* BaV2P4O14 in P-1, S substituting for O (site 5 of 7), 1 in 28: PBEsol a 6.296 Å, b-axis lattice constant 6.306 Å, cell parameter along the c axis 7.956 Å, mean nearest-neighbor distance dNN of the dopant site 2.006 Å, lattice volume change on a per-atom basis 3.142 %
* Ga2NiRhSr in I-4m2, tetragonal: r2SCAN a 4.157 Å, cell parameter along the c axis 10.79 Å
* InAgZr2 in P4/mmm, tetragonal: r2SCAN a 3.138 Å, cell parameter along the c axis 8.450 Å, density 8.087 g/cm^3, average nearest-neighbour interatomic distance 3.037 Å, shortest nearest-neighbor distance 3.010 Å
* AlSeAt in C2/m, monoclinic, antimony substitutional on selenium (Sb_Se), 1-in-12 replacement: r2SCAN+D3(BJ) a 15.39 Å, b-axis lattice constant 3.916 Å, cell parameter along the c axis 7.325 Å, doped-site bond distance d_avg, averaged over the 3 nearest neighbours 2.623 Å, lattice volume change on a per-atom basis 0.738 %
* InNiCoSb in Pmma, orthorhombic: r2SCAN a 4.945 Å, b-axis lattice constant 4.030 Å, cell parameter along the c axis 6.907 Å
* Mg2ZrPt9 in P4/mmm, Zn substituting for Pt (site 1 of 4), 1 in 18: r2SCAN a 3.983 Å, cell parameter along the c axis 11.72 Å, doped-site bond distance d_avg, averaged over the 12 nearest neighbours 2.795 Å, lattice volume change on a per-atom basis -0.108 %
* In4P3Sb in Pmm2, orthorhombic, arsenic substitutional on phosphorus (As_P) (site 1 of 2), 1-in-12 replacement: r2SCAN a 4.295 Å, b-axis lattice constant 8.606 Å, cell parameter along the c axis 6.071 Å, doped-site bond distance d_avg, averaged over the 4 nearest neighbours 2.654 Å, lattice volume change on a per-atom basis 0.624 %
* Pd2Co5Fe7 in P4/mmm, tetragonal, iridium substitutional on cobalt (Ir_Co) (13-fold site), doped with 10% iridium: PBEsol a 2.738 Å, cell parameter along the c axis 22.08 Å, doped-site bond distance d_avg, averaged over the 13 nearest neighbours 2.627 Å, lattice volume change on a per-atom basis 1.506 %